Calculated properties

Within r2SCAN+rVV10//rev-vdW-DF2, surface decomposition of AlH(CH₃)* to Al(CH₃)* + H* on the Al termination of Al₃Ta(110) (remark: this method puts whole depositions too far uphill) is found to have a Δ_rE for separately adsorbed species of 0.72 eV.

Within scalar-relativistic MP2, the P + Rh system (two neutral atoms in free space) (lowest electronic state found, relative to the separate atoms) (remark: not checked against measurements; far from CCSD(T), as second order isn't enough) is found to have a pair interaction energy at an interatomic distance of 1.5 Å of 2.723 eV, a pair interaction energy at an interatomic distance of 1.6 Å of -0.996 eV, a pair interaction energy at an interatomic distance of 1.8 Å of -4.425 eV and a pair interaction energy at an interatomic distance of 2 Å of -5.136 eV.

Within transition-state theory on rev-vdW-DF2//r2SCAN+rVV10, the reaction HfCpCl3 → HfCl3* + C5H5* (HfCpCl3 = trichloro(cyclopentadienyl)hafnium) on bare C54-TiSi2(001) (1.57 nm² cell, gas at 10 Pa) (remark: this method missed its lab check on sticking probabilities; a higher saddle may lie on the way; includes a rearrangement of the surface; other bonds change too; the product can fall back, so it assumes a further step that takes 1 s; the slab has a lower form; with estimated vibrations) is found to have a log10 of the net rate per site in s⁻¹ at 150 °C, ignoring competing reactions of 3.4, a log10 of the net rate per site in s⁻¹ at 250 °C, ignoring competing reactions of 2.9, a log10 of the net rate per site in s⁻¹ at 350 °C, ignoring competing reactions of 2.5 and a log10 of the net rate per site in s⁻¹ at 450 °C, ignoring competing reactions of 2.3.

The reaction Ru(EtCp)(NC4H4) → RuC11H13N(H)* (in which the surface's O-H bond parts, with what it took from the surface in brackets; Ru(EtCp)(NC4H4) = (ethylcyclopentadienyl)(pyrrolyl)ruthenium) on amorphous TiO2 with 4.1 OH per nm² (1.46 nm² cell) was studied in r2SCAN+rVV10 (remark: one patch of a glass that a learned potential made), where its d(N–H) of the new bond in the product equals 1.07 Å.

The band of the O-H stretch of weakly hydrogen-bonded OH bonded to Si (2 modes per cell) at the reacting site after the step O-H* + O-MoCl4* → (O)2MoCl3* + HCl (earlier: MoCl5 binds at O-H and loses Cl as HCl) on amorphous SiO₂ with a surface OH density of 4.1 nm⁻² (1.5 nm² cell) was studied in rev-vdW-DF2 (remark: such values missed their lab check in r2SCAN+rVV10; one small patch, and a learned potential made the glass; the product may have lower forms), where its intensity-weighted average harmonic wavenumber equals 3551 cm⁻¹.

Within rev-vdW-DF2//r2SCAN+rVV10, the reaction OH(surface) + HCl(g) → Cl(surface) + H2O(g) on m-ZrO₂(1̄11) with 4.5 bridging OH nm⁻², after Cl substitution of 0.8 OH nm⁻² (1.33 nm² cell) (remark: not checked against measurements) is found to have an average ΔE of reaction over the coverage range from zero to the present coverage of -0.58 eV.

A C atom (in C6H6N; bonded to H and 2 C, and to Ru of the surface; C-C 1.43 to 1.44 Å, C-surface Ru 2.17 Å; one of 3 alike) of the adsorbed product of the step aniline → NHPh* + H* (aniline dissociates at a bond to H) on clean Ru(0001) surface (coverage 0.99 per nm²) was studied in RPBE ΔSCF on r2SCAN+rVV10 geometries (remark: not checked against measurements; the product may have lower forms), where its work-function-corrected C 1s binding-energy shift (φ of the adsorbate-free surface added) relative to C bonded to H and 2 C in the free aniline molecule, with bonds of 1.39 and 1.40 Å to heavy atoms equals -0.70 eV.

Within HISS, a Si dangling bond (backed by three O) with added OH near the interface of SiO2 on the polar faces of 4H-SiC (4.6 Å into the amorphous SiO2 from interface 1, the Si face, (0001), of 4H-SiC against SiO2) (remark: one site in one model; the site was built around H, so may be tight; a lower structure may be missing; not checked against measurements) is found to have a passivation reaction energy (negative if exothermic) exchanging atoms with O2 molecules and H2 molecules (Fermi level at mid-gap of 4H-SiC) of -5.19 eV and a passivation reaction energy (negative if exothermic) from H2O, releasing 1/2 H2 (Fermi level at mid-gap of 4H-SiC) of -2.43 eV.

Within r2SCAN+rVV10//rev-vdW-DF2, the reaction RhCl(PF3)2* + AlCl3* → Rh(PF3)2* + AlCl4* on Al/Rh-terminated RhAl(110) (remark: this method puts whole depositions too far uphill) is found to have a Δ_rE for separately adsorbed species of -0.48 eV.

Within RPBE//rev-vdW-DF2, bond scission in adsorbed NHNH to give 2 NH* on the N/Ti-terminated surface of TiN(100) is found to have an energy barrier for the surface reaction from the adsorbed initial state of 1.49 eV and an E_TS relative to the gas-phase reactant of 0.17 eV.

the V + Ir system (two neutral atoms in free space) (lowest electronic state found) was studied in scalar-relativistic r2SCAN, where its E(next) − E(lowest) for the electron configurations found at R = 1.8 Å equals 0.03 eV.

Li on W's site in 2H-WSe2 (space group P63/mmc) was studied in G0W0 from r2SCAN + r2SCAN+rVV10 relaxation energies (remark: a lower state may be missing; a doubtful quasiparticle; not converged with the cell's size; not checked against measurements), where its (0/-) thermodynamic transition level above the valence band edge equals 0.52 eV.

Within HSE06, a complex of a magnesium atom occupying a gallium lattice site and a gallium-site vacancy in wurtzite gallium(III) nitride (space group No. 186) (charge -1, spin 3/2, about C1 symmetry, nucleus: Ga with 4 N at 1.93 to 1.95 Å, 3.85 Å from the atom with the most spin) is found to have a ⁶⁹Ga nuclear quadrupole coupling eQV_zz/h of 10.7 MHz, an EFG asymmetry parameter η of 0.16, a spin density integrated over the atom's Voronoi cell of -0.004 electrons, a site-projected net spin of s character (PAW sphere) of -0.006 electrons, a net p-electron spin within the atom's projector augmented-wave sphere of -0.010 electrons and a d contribution to the site's PAW-sphere spin magnetisation of 0.009 electrons.

an O vacancy near the interface of Al2O3 on GaN(0001) (1.1 Å into the amorphous Al2O3 from interface 1, the Ga face, (0001), of GaN against Al2O3, at a site bonded to 2 Al + 1 Ga) was studied in r2SCAN (remark: one site in one model; a metastable level in HSE06; includes a wider rearrangement of the stack; not converged with the cell's size; a lower structure may be missing; the same calculation in HSE06 missed its lab check), where its thermodynamic charge-state transition energy (+2/+1) from the valence band top of GaN equals 1.85 eV.

Within optB88-vdW//r2SCAN+rVV10, the reaction BCl3 → BCl2* + Cl* on Si(100)-(2×1) with H-Si-Si-H surface dimers (one H per dimer atom) (1.18 nm² cell) (remark: not checked against measurements) is found to have an adsorbed-product state energy with respect to the isolated reactants (with annealing of the surface) of -0.34 eV.

the gas-phase dissociative ionization e⁻ + GeMe2F → GeMe2⁺ + F + 2 e⁻ was studied in B2GP-PLYP-D3(BJ)//ωB97X-D3(BJ) (remark: not checked against measurements), where its 0 K thermochemical limit for the reaction equals 12.18 eV.

Within LAK on r2SCAN geometries, a Zn atom (bonded to 4 O; 3.42 Å from the defect) at interstitial H (charge +1; as a hydroxyl; nearest metals Ga at 2.6 Å, In at 2.8 Å, Ga at 2.9 Å, Zn at 3.0 Å and Zn at 3.4 Å) in underdense amorphous InGaZnO₄ of density 4.75 g/cm³ (remark: such values missed their lab check; a learned potential made the glass; the sign means little, as η is near 1) is found to have a ⁶⁷Zn quadrupolar coupling constant C_Q of 7.8 MHz.

Within rev-vdW-DF2, the band of the N-H stretch of hydrogen-bonded NH2 bonded to Hf and Si (one mode per cell) at the reacting site after the step N-H* + Hf(OMe)4 → N-Hf(OMe)3* + MeOH on β-Si₃N₄(0001) with 6.0 NH₂/nm² and 6.0 NH/nm² (1.5 nm² cell) (remark: not checked against measurements; the product may have lower forms) is found to have a per-cell infrared absorption intensity for light polarized normal to the surface of 29 km/mol.

Within HSE06 on r2SCAN geometries, a Ga atom (bonded to 4 O; 3.62 Å from the defect) at an O vacancy (charge +2; the missing O was bonded to 1 In and 2 Ga; nearest metals In at 2.2 Å, Ga at 2.7 Å, Ga at 2.8 Å, In at 3.3 Å and Ga at 3.5 Å) in amorphous In-Ga-Zn-O (In:Ga:Zn = 1:4:1) (remark: such values missed their lab check; a learned potential made the glass) is found to have a ⁷¹Ga quadrupole coupling C_Q (eQV_zz/h) of 14.8 MHz.

Within r2SCAN + spin-orbit coupling, Ca1 In4 Pd1 (space group No. 63) (r2SCAN structure, axes a < c < b) is found to have a product of bulk resistivity and electron mean free path for current along a, with constant mean free path of 13.3 ×10⁻¹⁶ Ω m², a resistivity–mean free path product for transport along b, constant-λ approximation of 20.9 ×10⁻¹⁶ Ω m², a c-axis ρ₀λ figure of merit in the constant-mean-free-path approximation of 17.7 ×10⁻¹⁶ Ω m² and a ρ·λ (constant-MFP model, with ρ taken as 3/Tr σ) of 16.7 ×10⁻¹⁶ Ω m².

Within ωB97X-D3(BJ), gaseous ZnCpMe⁺ (doublet, rearranged, cation of: (cyclopentadienyl)(methyl)zinc) is found to have a zero-point energy of 3.215 eV.

An O vacancy (charge +1; the missing O was bonded to 2 In, 1 Ga and 1 Zn; nearest metals Ga at 1.8 Å, Zn at 1.9 Å, In at 2.7 Å, In at 2.7 Å and Zn at 3.3 Å) in amorphous In-Ga-Zn-O (In:Ga:Zn = 2:1:2) was studied in LAK on r2SCAN geometries (remark: not checked against measurements; a learned potential made the glass; this form is never the stable one in HSE06), where its square root of the second central moment of the full EPR spectrum due to In, Ga and H hyperfine interactions equals 37.8 mT, its standard deviation of the full EPR spectrum due to In, Ga and H hyperfine splittings excluding the largest-contributing nucleus equals 8.6 mT and its spin participation ratio (as a fraction of a cell of about 160 atoms) equals 0.058.

A surface O atom (bonded to H and Al, and to Al of the adsorbate; accepting an H bond from O, donating an H bond to O; 0.4 Å above the adsorbate-free surface's top heavy atom) beside intact adsorbed AlMe on hydroxylated α-Al2O3(0001), with 15.3 bridging OH per nm² (coverage 0.73 per nm²) was studied in HSE06 ΔSCF on r2SCAN+rVV10 geometries (remark: its lab check passed, but had no case like this; at best metastable, as a reacted form is lower; a bond of the surface opens), where its O 1s core ionization energy (relative to the vacuum level of the surface with no adsorbate, calibrated using one experimental peak) equals 535.24 eV and its XPS chemical shift of O 1s from the substrate component equals 1.09 eV.

monoclinic P21/c HfO₂(001) (bare, lowest termination found) was studied in r2SCAN+rVV10 (remark: not checked against measurements), where its surface energy equals 1.95 J/m².

the oxidation of Si(SiH₃)(OH)₂-SiH₃ (a cluster analogue of silicon) at its Si-Si linkage by H₂O₂ plus NH₃ in aqueous media (3 further explicit waters, etchant at 1 mol/L, its parts already together, multistep oxidation) was studied in ωB97M-V/SMD//B3LYP-D4 (remark: this method missed its lab check), where its gas-phase ΔE_el part of the activation Gibbs energy at 25 °C equals -30.7 kJ/mol, its implicit-solvent correction to the activation free energy at 25 °C equals 7.6 kJ/mol, its ΔZPE‡ at 25 °C equals 13.9 kJ/mol, its thermal enthalpy contribution to ΔG‡ at 25 °C equals -3.0 kJ/mol and its -TΔS term in the Gibbs free energy barrier at 25 °C equals 62.7 kJ/mol.

Within ωB97X-D3(BJ), gaseous MoOCl(NEtMe)⁺ (doublet, cation of: chloro(ethylmethylamido)oxomolybdenum) is found to have a Hirshfeld ρ_s(Cl) of 0.02 and an integrated Hirshfeld spin density on the ethylmethylamido ligand of -0.08.

Within r2SCAN, a free-standing wire, 0.64 nm across and running along [100], of nickel monosilicide (space group No. 62) (14 atoms per repeat, as Ni7Si7, 300 K, current along the wire) (remark: not checked against measurements; partly reconstructed from the ideal cut; magnetic here, unlike the bulk, perhaps spuriously; functionals differ widely on its moments; another spin state competes) is found to have a ballistic conductance of 1.30 G₀, a specific ballistic conductance G_b/A of 0.310 ×10¹⁵ S/m², a ballistic conductance per unit area normalised by its bulk value of 0.478, a ratio of electrical conductivity to that of the bulk for a common constant relaxation time of 0.188 and a ratio of majority-spin to total ballistic conductance of 43 %.

Within RPBE//rev-vdW-DF2, the reaction Ta((CH3)3CN)(N(CH3)2)2(NH3)* → Ta((CH3)3CN)(HN(CH3)2)(N(CH3)2)(NH2)* on N-terminated ε-TaN(10-11) is found to have an energy barrier for the surface reaction from the adsorbed initial state of 0.99 eV.

Within ωB97M-V/C-PCM//B3LYP-D4, acid hydrolysis of the Si–N bond in the silicon nitride cluster model Si(NHSiH₃)F₂-NHSiH₃ by H₃O⁺ in aqueous solution (3 further explicit waters, etchant at 1 mol/L, associative path) (remark: this method missed its lab check; ωB97M-V's Si-N barriers are far below those from measured etch rates) is found to have a free energy of activation ΔG_act (25 °C, max. rise from reactants or any prior minimum) of 53.4 kJ/mol and a decadic logarithm of the Eyring–Polanyi rate per bond in s⁻¹ at 25 °C with etchant at 1 mol dm⁻³ of 3.4.

Within r2SCAN, interstitial Cl in non-crystalline Ga-Zn oxide of metal ratio Ga:Zn = 1:2 (at a site where it rests at charge -1 as a chloride ion, with Cl bonded to Zn at 2.23 Å, Zn at 2.55 Å, Zn at 2.76 Å, Zn at 2.85 Å, Fermi level at the conduction band minimum, against ½Cl2) (remark: a learned potential made the glass; not checked against measurements; one site in one model) is found to have a defect formation energy E^f[X^q] for q = -1 of -0.55 eV.

substitutional N on the O site in amorphous In-Zn-O (In:Zn = 1:5) (at an O site originally bonded to Zn at 1.93 Å, Zn at 1.99 Å, Zn at 2.04 Å, Zn at 2.07 Å, Fermi level at the conduction band minimum, against ½N2 and ½O2) was studied in r2SCAN (remark: a learned potential made the glass; not checked against measurements, and a related check on crystals missed; a single hole may be bound too weakly; one site in one model), where its defect formation energy E^f[X^q] for q = 0 equals 4.71 eV.

the gas-phase dissociative electron attachment e⁻ + SiMeI3 → SiI3 + CH3⁻ was studied in B2GP-PLYP-D3(BJ)//ωB97X-D3(BJ) (remark: not checked against measurements), where its 0 K thermochemical limit for the reaction equals 3.57 eV.